Calculated properties

We ran PBEsol+DMFT on Fe2 Ni3 Pd3 (Pmmm, orthorhombic) ((001) biaxial strain, ε = -3%) and found that its maximum long-time d-shell magnetic moment in the paramagnetic phase is 2.762 μ_B and its maximum instantaneous local moment of a d shell is 2.916 μ_B.
When Ba1 Bi1 Ca1 O6 Sn1 (F-43m, cubic) is calculated with r2SCAN, the formation enthalpy is -2.11 eV/atom.
When MgLu2SiSe6 (R-3) is calculated with vdW-DF-cx, the CBM effective mass is 0.18 m0.
We ran r2SCAN on Cu1 Mo1 Nb1 Ti1 (Pmmm, orthorhombic) ((001) biaxial strain, ε = +1%) and found that its N(E) within ~0.4 eV of E_F is 0.844 states/eV per atom, its strain energy E_s is 2.281 meV per atom and its direction-averaged in-plane stress σ_ip (positive for tension) is 2.490 GPa.